First-principles data

Within HISS, Ag1 Pd1 Ti8 Zn2 in I4/mmm (+1% uniaxial strain along [001]) is found to have a density of states within about 0.4 eV of the Fermi energy of 0.388 states/eV per atom.
Within DFT-PBEsol, Ga1 Se2 in P1 (remark: doubtful: this method may have relaxed the cell to another structure than the given one) is found to have a mean atomic volume of 23.9 A^3/atom.
Within PBEsol+DMFT, As1 Fe2 Ni9 in P4/mmm (at 5 GPa) is found to have a largest paramagnetic-state d-shell local moment at long times of 2.504 μ_B and a largest instantaneous d-shell magnetic moment of 2.732 μ_B.
Al6 As1 N3 P2 in Pmm2 was studied in hybrid DFT (HSE06), where its density of states within about 0.4 eV of the Fermi energy equals 0.107 states/eV per atom.
Au1 Ba1 Ga1 Zn2 in I4mm was studied in hybrid DFT (HSE06), where its computed band gap equals 0.00 eV.
K1 S2 Sn1 in R-3m was studied in DFT (LDA), where its Debye characteristic temperature from elastic data equals 255.2 K.
Hf2Zr2C3O in R-3m (at 10 GPa) was studied in SOGGA11, where its density of states within about 0.2 eV of the Fermi energy equals 0.280 states/eV per atom.
Within DFT-PBEsol, F6 Ga1 Tl1 in R-3 (+1.5% biaxial strain in the (0001) plane) is found to have an effective mass of electrons of 0.56 m₀.
Within DFT (r2SCAN), Co1 Cu1 in Pm-3m is found to have a net magnetic moment μ of 0.90 μ_B/atom.
Within DFT (r2SCAN), Se2 Sn2 Ti1 Zr1 in P4mm is found to have a mean atomic volume of 21.3 A^3/atom.
As2 Br2 S1 Se1 in Pm was studied in DFT-PBEsol, where its directional harmonic mean hole mass ⟨1/mh*⟩⁻¹ equals 1.040 m₀.
Within DFT-PBEsol, Se8 Sn2 Ti1 W1 in C2/m (+1% biaxial strain in the (001) plane) is found to have an E_strained − E_unstrained of 0.845 meV/atom and an average in-plane stress (tensile positive) of 0.577 GPa.